Calculated properties

Crystal	Symmetry	System	Theory	Remark	Surface energy per unit area [J/m²]
(11-20) TlPb surface	R-3m	5.1 Å thin film	AM05	doubtful: it includes the strain energy of another functional's geometry	0.36